Simulation summary

At the PBE0-D3(BJ)//ωB97X-D3(BJ) level, the homogeneous gas-phase protolytic reaction between TiBr2Cl2 and HCl producing TiBrCl3 and HBr (remark: the same calculation in ωB97M-V missed its lab check on activation energies) shows an activation enthalpy ΔH‡ at 298 K for the singlet pathway from isolated reactants of 42.3 kJ/mol.
According to r2SCAN-D4//ωB97X-D3(BJ), the gas-phase oxidative addition Ir(hfac)(CO)2 + NH3 → IrH(hfac)(NH2)(CO)2 (hfac: hexafluoroacetylacetonate) (remark: the same calculation in ωB97M-V missed its lab check on activation energies) has an activation enthalpy ΔH‡ at 298 K for the singlet pathway from isolated reactants of 120.3 kJ/mol.
At the PBE0-D3(BJ)//ωB97X-D3(BJ) level, the homogeneous gas-phase protolytic reaction between SiH3N(CH3)2 and (CH3)3CNH2 producing SiH3NHC(CH3)3 and HN(CH3)2 (remark: the same calculation in ωB97M-V missed its lab check on activation energies) shows an activation enthalpy ΔH‡ at 298 K for the singlet pathway from isolated reactants of 89.6 kJ/mol.
At the r2SCAN-D4//ωB97X-D3(BJ) level, the gas-phase protolysis BCl3 + PH3 → BCl2PH2 + HCl (remark: the same calculation in ωB97M-V missed its lab check on activation energies) shows an activation enthalpy ΔH‡ at 298 K for the singlet pathway from isolated reactants of 110.1 kJ/mol.
At the CCSD(T)//ωB97X-D3(BJ) level, the homogeneous gas-phase protolytic reaction between GeClI3 and HI producing GeI4 and HCl (remark: the same calculation in ωB97M-V missed its lab check on activation energies; its basis overbinds saddles with such heavy atoms, so the barrier is probably too low) shows an activation enthalpy ΔH‡ at 298 K for the singlet pathway from isolated reactants of 144.0 kJ/mol.
At the PW6B95-D3(BJ)//ωB97X-D3(BJ) level, the gas-phase oxidative addition Rh(CH2CHCH2)(CO) + SiH2Cl2 → Rh(CH2CHCH2)(SiH2Cl)Cl(CO) (remark: the same calculation in ωB97M-V missed its lab check on activation energies; part of the path wasn't followed, so the barrier may be higher; a lower saddle may exist) shows an activation enthalpy ΔH‡ at 298 K for the singlet pathway from isolated reactants of -58.1 kJ/mol.
At the PBE0-D3(BJ)//ωB97X-D3(BJ) level, the homogeneous gas-phase protolytic reaction between SiHCl2I and HI producing SiHClI2 and HCl (remark: the same calculation in ωB97M-V missed its lab check on activation energies) shows an activation enthalpy ΔH‡ at 298 K for the singlet pathway from isolated reactants of 141.4 kJ/mol.
At the r2SCAN-D4//ωB97X-D3(BJ) level, the gas-phase protolysis SnHCl + H2 → SnH2 + HCl (remark: the same calculation in ωB97M-V missed its lab check on activation energies; the saddle lies below the separated products) shows an activation enthalpy ΔH‡ at 298 K for the singlet pathway from isolated reactants of 92.1 kJ/mol.
At the PW6B95-D3(BJ)//ωB97X-D3(BJ) level, the homogeneous gas-phase protolytic reaction between SiCl(CH3)2(OCH3) and CH3OH producing SiCl(CH3)(OCH3)2 and CH4 (remark: the same calculation in ωB97M-V missed its lab check on activation energies) shows an activation enthalpy ΔH‡ at 298 K for the singlet pathway from isolated reactants of 152.7 kJ/mol.
According to ωB97M-V//ωB97X-D3(BJ), the gas-phase abstraction ScCp2Cl + H → ScCp2 + HCl (remark: this method missed its lab check on activation energies; the saddle lies below the separated products) has an enthalpic barrier at 298 K from infinitely separated reactants along the doublet reaction path of 25.2 kJ/mol.
According to ωB97M-V//ωB97X-D3(BJ), the gas-phase ligand exchange TaHF4 + SiH4 → TaH2F3 + SiH3F (remark: not checked against measurements) has an activation enthalpy ΔH‡ at 298 K for the singlet pathway from isolated reactants of 78.8 kJ/mol.
At the PBE0-D3(BJ)//ωB97X-D3(BJ) level, the homogeneous gas-phase protolytic reaction between SnCl3F and HF producing SnCl2F2 and HCl (remark: the same calculation in ωB97M-V missed its lab check on activation energies) shows an activation enthalpy ΔH‡ at 298 K for the singlet pathway from isolated reactants of 48.3 kJ/mol.